Zr (P63/mmc) (in shear on (10-10) along [-12-10], other stresses relaxed) was studied in DFT (r2SCAN), where its bond length d of the most stretched Zr–Zr pair at a shear strain of 0% equals 3.246 Å, its bond length d of the most stretched Zr–Zr pair at a shear strain of 1.4% equals 3.267 Å, its bond length d of the most stretched Zr–Zr pair at a shear strain of 3.5% equals 3.299 Å, its bond length d of the most stretched Zr–Zr pair at a shear strain of 5.2% equals 3.330 Å, its bond length d of the most stretched Zr–Zr pair at a shear strain of 6.1% equals 3.346 Å and its bond length d of the most stretched Zr–Zr pair at a shear strain of 7% equals 3.363 Å.